First-principles data

| formula | symmetry | method | bulk modulus [GPa] |
|---|---|---|---|
| NbVSi4 | P2, No. 3 | DFT-r2SCAN | 184 |
| Ti3PdN | Imma, No. 74 | DFT-r2SCAN | 196 |
| Ti6CSe2 | C2/m | DFT-r2SCAN | 147 |
| Cu4PtO5 | P2/m | DFT-r2SCAN | 173 |